Calculated properties

| Formula | Symmetry | System | Functional | Remark | Result |
|---|---|---|---|---|---|
| C40 NbSi2 | - | - | RPBE | not checked against measurements | electron-phonon coupling strength λ 0.377; λ_tr along the a axis 0.374; transport electron-phonon coupling constant λ_tr along c 0.341; ω_ln (log-averaged phonon frequency) 27.1 meV |
| ε-Cu3Sn | Pmmn | with the a axis shorter than b | r2SCAN + spin-orbit coupling | not checked against measurements | electron-phonon coupling strength λ 0.285; λ_tr along the a axis 0.284; λ_tr along the b axis 0.308; transport electron-phonon coupling constant λ_tr along c 0.323; ω_ln (log-averaged phonon frequency) 12.4 meV |
| NiAs-type SnIr | - | - | GGA-PBEsol | not checked against measurements | electron-phonon coupling strength λ 0.337; λ_tr along the a axis 0.323; transport electron-phonon coupling constant λ_tr along c 0.399; ω_ln (log-averaged phonon frequency) 9.38 meV |
| Re3N | P-6m2 | - | r2SCAN + spin-orbit coupling | not checked against measurements | electron-phonon coupling strength λ 0.502; λ_tr along the a axis 0.541; transport electron-phonon coupling constant λ_tr along c 0.544; ω_ln (log-averaged phonon frequency) 24.3 meV |
| tetragonal AlZr2 | I4/mcm | - | r²SCAN | not checked against measurements | electron-phonon coupling strength λ 0.548; λ_tr along the a axis 0.553; transport electron-phonon coupling constant λ_tr along c 0.592; ω_ln (log-averaged phonon frequency) 15.3 meV |
| tetragonal V3B2 | P4/mbm | - | r²SCAN | not checked against measurements | electron-phonon coupling strength λ 0.181; λ_tr along the a axis 0.187; transport electron-phonon coupling constant λ_tr along c 0.185; ω_ln (log-averaged phonon frequency) 41.5 meV |
| orthorhombic AlMgSi | Pnma | - | r²SCAN | not checked against measurements | electron-phonon coupling strength λ 0.371; λ_tr along the a axis 0.364; λ_tr along the b axis 0.365; transport electron-phonon coupling constant λ_tr along c 0.374; ω_ln (log-averaged phonon frequency) 22.2 meV |
| CsCl-type ZnRh | - | - | r²SCAN | not checked against measurements | electron-phonon coupling strength λ 0.205; transport electron-phonon coupling constant λ_tr 0.214; ω_ln (log-averaged phonon frequency) 14.3 meV |
| tetragonal Al3Os2 | I4/mmm | - | r2SCAN + spin-orbit coupling | not checked against measurements | electron-phonon coupling strength λ 0.270; λ_tr along the a axis 0.281; transport electron-phonon coupling constant λ_tr along c 0.285; ω_ln (log-averaged phonon frequency) 19.8 meV |
| Al2Y | Fd-3m | - | r2SCAN + spin-orbit coupling | not checked against measurements | electron-phonon coupling strength λ 0.350; transport electron-phonon coupling constant λ_tr 0.359; ω_ln (log-averaged phonon frequency) 22.4 meV |
| D022-TiGa3 | I4/mmm | - | GGA-PBEsol | not checked against measurements | electron-phonon coupling strength λ 0.211; λ_tr along the a axis 0.235; transport electron-phonon coupling constant λ_tr along c 0.209; ω_ln (log-averaged phonon frequency) 19.1 meV |
| AlTi2N MAX phase | - | - | GGA-PBEsol | not checked against measurements | electron-phonon coupling strength λ 0.267; λ_tr along the a axis 0.275; transport electron-phonon coupling constant λ_tr along c 0.277; ω_ln (log-averaged phonon frequency) 34.7 meV |
| CrB-type ScSi | - | - | GGA-PBEsol | not checked against measurements | electron-phonon coupling strength λ 0.223; λ_tr along the a axis 0.243; λ_tr along the b axis 0.229; transport electron-phonon coupling constant λ_tr along c 0.264; ω_ln (log-averaged phonon frequency) 27.9 meV |
| D023 ZrAl3 | I4/mmm | D0₂₃ structure | RPBE | not checked against measurements | electron-phonon coupling strength λ 0.180; λ_tr along the a axis 0.186; transport electron-phonon coupling constant λ_tr along c 0.195; ω_ln (log-averaged phonon frequency) 24.9 meV |
| Li2MgIn | Fm-3m | - | RPBE | not checked against measurements | electron-phonon coupling strength λ 0.415; transport electron-phonon coupling constant λ_tr 0.388; ω_ln (log-averaged phonon frequency) 13.4 meV |
| hexagonal Pt5Ca | P6/mmm | - | GGA-PBEsol | not checked against measurements | electron-phonon coupling strength λ 0.347; λ_tr along the a axis 0.389; transport electron-phonon coupling constant λ_tr along c 0.363; ω_ln (log-averaged phonon frequency) 10.1 meV |
| Pt2Mo-type Ni2V | - | - | GGA-PBEsol | not checked against measurements | electron-phonon coupling strength λ 0.367; λ_tr along the a axis 0.472; λ_tr along the b axis 0.358; transport electron-phonon coupling constant λ_tr along c 0.412; ω_ln (log-averaged phonon frequency) 23.0 meV |
| α-Ca | - | - | r²SCAN | not checked against measurements | electron-phonon coupling strength λ 0.131; transport electron-phonon coupling constant λ_tr 0.117; ω_ln (log-averaged phonon frequency) 12.8 meV |
| C49-TiSi2 | - | - | GGA-PBEsol | not checked against measurements | electron-phonon coupling strength λ 0.189; λ_tr along the a axis 0.182; λ_tr along the b axis 0.189; transport electron-phonon coupling constant λ_tr along c 0.184; ω_ln (log-averaged phonon frequency) 32.1 meV |
| cubic InAuLi2 | F-43m | - | GGA-PBEsol | not checked against measurements | electron-phonon coupling strength λ 0.440; transport electron-phonon coupling constant λ_tr 0.434; ω_ln (log-averaged phonon frequency) 9.66 meV |
| delta-SnAu | - | - | RPBE | not checked against measurements | electron-phonon coupling strength λ 0.569; λ_tr along the a axis 0.544; transport electron-phonon coupling constant λ_tr along c 0.639; ω_ln (log-averaged phonon frequency) 6.22 meV |
| Heusler ScCu2In | Fm-3m | - | GGA-PBEsol | not checked against measurements | electron-phonon coupling strength λ 0.289; transport electron-phonon coupling constant λ_tr 0.321; ω_ln (log-averaged phonon frequency) 13.4 meV |
| Ni2ScAl | Fm-3m | - | RPBE | not checked against measurements | electron-phonon coupling strength λ 0.304; transport electron-phonon coupling constant λ_tr 0.345; ω_ln (log-averaged phonon frequency) 14.4 meV |
| cubic Ni2LiSi | Fm-3m | - | RPBE | not checked against measurements | electron-phonon coupling strength λ 0.277; transport electron-phonon coupling constant λ_tr 0.299; ω_ln (log-averaged phonon frequency) 18.6 meV |